DFT results

Compound	Space group	Theory	Remark	E_f [eV per atom]
RuIrNiSi6	P3m1	PBEsol	doubtful: it includes the strain energy of another functional's geometry	-0.43